Calculated properties

| Compound | Symmetry | System | Theory | Remark | Distance from the Mg atom to its nearest neighbour, Zn (charge 0) [Å] |
|---|---|---|---|---|---|
| ZnTe | F-43m | interstitial Mg | DD-RSH-CAM | the guest may have taken a host atom's site | 2.68 |